First-principles data

Calculations on YPt2In in Amm2 with r²SCAN yield a plasma frequency of 4.21 eV, a rms Fermi velocity of 6.70 ×10⁵ m/s, a resistivity times mean free path of 20.5 ×10⁻¹⁶ Ω m², a lowest plasma frequency of 2.56 eV, a highest plasma frequency of 5.44 eV and a resistivity times mean free path along best axis of 13.0 ×10⁻¹⁶ Ω m².

Calculations on Tm2Te4O11 in C2/c with HSE06 (remark: 4f levels left out) yield a calculated band gap of 4.6 eV.

With r²SCAN, we obtain for Sc$_4$Mg$_5$Zr$_4$ in I4/m a states at the Fermi level per eV per atom of its element (Sc 3d) of 1.10 and a states at the Fermi level per eV per atom of its element (Zr 4d) of 0.99.

With r²SCAN, we obtain for Nb3VC2P2 in P3m1 a band centre from the Fermi level (filled shells, P 3p) of -4.29 eV.

With r²SCAN, we obtain for YPd$_5$Ga$_2$ in Immm a field gradient Vzz (Y) of 5.45 ×10²¹ V/m², a field gradient's asymmetry (Y) of 0.94, a field gradient Vzz (Ga) of 5.39 ×10²¹ V/m², a field gradient's asymmetry (Ga) of 0.43, a quadrupole coupling size (Ga) of 22.3 MHz and a highest NQR line (Ga) of 11.5 MHz.

Calculations on RbInZrBr$_6$ in P-31c with r2SCAN+rVV10 yield an electrons per atom (filled shells, Br 4p) of 5.4 and a band centre from the valence band top (filled shells, Br 4p) of -2.30 eV.

With r²SCAN, we obtain for Gd$_3$Ni$_5$Al$_{19}$ in Cmcm an electrons per atom (filled shells, Gd 5d) of 2.6, a band centre from the Fermi level (filled shells, Gd 5d) of -2.53 eV, an electrons per atom (filled shells, Gd 4f) of 7.0, a band centre from the Fermi level (filled shells, Gd 4f) of -5.09 eV, an electrons per atom (filled shells, Ni 3d) of 8.9 and a band centre from the Fermi level (filled shells, Ni 3d) of -2.78 eV.

With r2SCAN+rVV10, we obtain for Cs$_2$RbBi$_2$Br$_9$ in P321 an electron density of states mass of 0.49 m_e, an effective density of conduction states at 300 K of 8.5e+18 per cm³, a distance to the next conduction band of 0.39 eV, a hole mass of 1.4 m_e, a hole density of states mass of 3.6 m_e and an effective density of valence states at 300 K of 1.7e+20 per cm³.

With r²SCAN, we obtain for AgSn$_5$As$_4$ in I4/mmm a reflectance (450 nm) of 77 %, a reflectance (550 nm) of 75 %, a reflectance (633 nm) of 73 % and a reflectance (650 nm) of 72 %.

With r²SCAN, we obtain for Ca$_4$Hf$_4$O$_{11}$ in Pm a hole mass (along b) of 0.44 m_e, a hole mass (at 38° from the normal to the bc plane) of 0.68 m_e and a hole mass (at 38° from c) of 1.3 m_e.

With r²SCAN, we obtain for InSn$_2$S$_4$ in Cmmm a field gradient Vzz (In) of 4.16 ×10²¹ V/m², a field gradient's asymmetry (In) of 0.55, a quadrupole coupling size (In) of 77.6 MHz, a highest NQR line (In) of 12.6 MHz, a field gradient Vzz (Sn) of -4.87 ×10²¹ V/m² and a field gradient's asymmetry (Sn) of 0.07.

Calculations on Mg2Pd2Au in C2/m with r²SCAN yield an electrons per atom (filled shells, Pd 4d) of 9.6, a band centre from the Fermi level (filled shells, Pd 4d) of -2.67 eV, an electrons per atom (filled shells, Au 5d) of 9.8 and a band centre from the Fermi level (filled shells, Au 5d) of -4.90 eV.